Within a hydrogen-like model (on r2SCAN+rVV10's band mass), La_Ra in Ra3SiO in Pnma, orthorhombic (remark: a hydrogen-like estimate) is found to have a La donor ionization energy of 0.01 eV and a depth of the deepest CTL from the closest band edge of 0.01 eV.